Computed values

- Bi atom inserted into amorphous Ni55W45, atom relaxed after insertion at the largest voids, unweighted mean over sites: r²SCAN (remark: not checked against measurements; a learned potential made the glass; other atoms move most in some hops) E_sol(TS) of the lowest-barrier hop, ref. bulk Bi 4.14 eV
- Ga atom inserted into amorphous Ta4N5, atom relaxed after insertion at the largest voids, unweighted mean over sites: PBEsol on r²SCAN geometries (remark: the same calculation in r2SCAN missed its lab check; a learned potential made the glass; an estimate, as the glass settled further at some sites; some hops end in hardly any well; other atoms move most in some hops; some hops don't start from their lowest state; single hops understate the barrier to diffusion) E_sol(TS) of the lowest-barrier hop, ref. bulk Ga 2.02 eV
- an extra Au atom in amorphous Ta4N5, relaxed from the largest voids, mean over sites: RPBE on r²SCAN geometries (remark: the same calculation in r2SCAN missed its lab check; a learned potential made the glass; an estimate, as the glass settled further at some sites; single hops understate the barrier to diffusion) E_sol(TS) of the lowest-barrier hop, ref. bulk Au 3.34 eV
- an extra Nb atom in amorphous Ni55W45, relaxed from the largest voids, mean over sites: r²SCAN (remark: not checked against measurements; a learned potential made the glass; other atoms move most in some hops) E_sol(TS) of the lowest-barrier hop, ref. bulk Nb 2.74 eV
- Ge atom inserted into amorphous MoN, atom relaxed after insertion at the largest voids, unweighted mean over sites: r²SCAN (remark: this method missed its lab check; a learned potential made the glass; an estimate, as the glass settled further at some sites; single hops understate the barrier to diffusion) E_sol(TS) of the lowest-barrier hop, ref. bulk Ge 2.78 eV
- Zn atom inserted into amorphous Ta36Si14N50, atom relaxed after insertion at the largest voids, unweighted mean over sites: r²SCAN (remark: this method missed its lab check; a learned potential made the glass; other atoms move most in some hops; the glass settled further at some sites; a lower path may be missing; an estimate, as the glass settled further at some sites; single hops understate the barrier to diffusion) E_sol(TS) of the lowest-barrier hop, ref. bulk Zn 2.30 eV